Simulation summary

With r2SCAN+U, we obtain for the Cr2SiO4 (010) surface (Fddd, no. 70) (top layer CrO2, then Si) a surface energy of 0.96 J/m2.

With r2SCAN+rVV10 with HSE06 band edges, we obtain for W vacancy in 2H-WTe2 (P63/mmc) (in the growth that favours it most) a formation energy with Fermi level at valence band top (charge +2) of 2.16 eV, a formation energy with Fermi level at valence band top (charge +1) of 2.27 eV, a formation energy with Fermi level at valence band top (charge 0) of 2.60 eV, a formation energy with Fermi level at valence band top (charge -1) of 3.34 eV, a formation energy with Fermi level at valence band top (charge -2) of 4.38 eV and a formation energy with Fermi level at valence band top (charge -3) of 5.63 eV.

With HSE06 hybrid DFT, we obtain for the Pb2O3 (01-18) surface (R-3, no. 148) (top layer Pb, then a half-occupied layer of O, a half-occupied layer of O, Pb, a half-occupied layer of O, Pb, a half-occupied layer of O, Pb, 2 O and Pb, from the bulk band edges) an ionization potential of 6.14 eV.

Calculations on ScOCl (Pmmn) with r2SCAN+rVV10 yield a nearest neighbours (Sc–O) of 2.07 Å and a nearest neighbours (Sc–Cl) of 2.50 Å.

Calculations on the point defect Br_Se in Bi2Se3 (C2/m, no. 12) (4i site at (0.43, 0, 0.14), under the growth conditions most favorable for the defect) with r2SCAN+rVV10 with HSE06 band edges yield a formation energy with Fermi level at valence band top (charge +1) of -0.15 eV and a formation energy with Fermi level at valence band top (charge 0) of 0.69 eV.

With r2SCAN with HSE06 band edges, we obtain for the point defect P_S in YCuS2 (Pnma, no. 62) (4c site (0.46, 0.25, 0.75), most favorable growth conditions for this defect) a formation energy with Fermi level in mid gap of 1.05 eV.

Calculations on Sc4SiSe3 (I4/mmm) with r2SCAN meta-GGA yield a formation energy of -1.62 eV/atom.

With r2SCAN meta-GGA, we obtain for a randomly substituted solid solution of (Ba0.875Sr0.125)2SiO4 (Pnma, no. 62) a volume of 15.8 Å³/atom.